Within GGA-PBE, the (100) surface of AlVO4 in I-4m2 (5.5 Å film) is found to have an electron affinity of 6.56 eV.
Within DFT-LDA, a nanosheet of sodium tetrachlorobismuthate (NaBiCl4) in C2/m, #12 (1 layer) is found to have an electron affinity of 5.08 eV.
Within rev-vdW-DF2, a sheet of SnGeSe2 in Pmc21 (1 layer) (remark: doubtful) is found to have an electron affinity of 3.87 eV.
Within RPBE+D3, a nanosheet of ordered AlSe0.5S0.5 in P-3m1, #164 (3 layers) (remark: doubtful) is found to have an electron affinity of 3.77 eV.
In the lab, MgO (Fm-3m) shows an electron affinity of 1 eV. Within PBE+D3, a (110) slab of magnesium oxide (MgO) (7.5 Å film) is found to have an electron affinity of 2.73 eV.
Experiment gives CuI (F-43m) an electron affinity of 3 eV. A (110) slab of gamma-copper(I) iodide (10.6 Å film) was studied in HSE06+D3(BJ), where its electron affinity equals 2.63 eV.
The (001) surface of CdCl2 in Pnnm (3.9 Å film) was studied in r2SCAN meta-GGA, where its electron affinity equals 4.20 eV.
A (010) slab of ordered Hf0.5Zr0.5O2 in Pc, #7 (5.1 Å film) was studied in GGA-PBE, where its electron affinity equals 3.83 eV.
In experiments on PbSe (Fm-3m), the electron affinity is 4.2 eV. Within PBE0@PBE, a (001) slab of rock-salt lead selenide in Fm-3m, #225 (15.4 Å film) is found to have an electron affinity of 3.33 eV.
Within GGA-PBEsol, a (10-10) slab of lithium nitride (Li3N) in P6/mmm, #191 (12.5 Å film) is found to have an electron affinity of 1.90 eV.
Within r2SCAN meta-GGA, a (11-20) slab of NaHFCl in R3m, #160 (4.1 Å film) is found to have an electron affinity of 1.61 eV.
A (100) slab of Ruddlesden–Popper cesium tetrachlorocadmate in I4/mmm, #139 (13.4 Å film) was studied in HSE06 hybrid DFT, where its electron affinity equals 2.61 eV.
Within GGA-PBE, a nanosheet of CaBiS2F is found to have an electron affinity of 4.24 eV.
Within HSE06@PBE, a nanosheet of SnGeBi4Te8 in C2/m, #12 (1 layer) is found to have an electron affinity of 4.07 eV.
Within GGA-PBEsol, a nanosheet of ordered SiSe0.25S1.75 is found to have an electron affinity of 3.30 eV.
Within LAK, a (010) slab of orthorhombic magnesium silicon nitride (9.7 Å film) is found to have an electron affinity of 2.33 eV.